First-principles data

Gd4NCl5 (C2/m), 155Gd Mössbauer spectrum
functional: r2SCAN
mean isomer shift against a source in SmPd3: 0.68 mm/s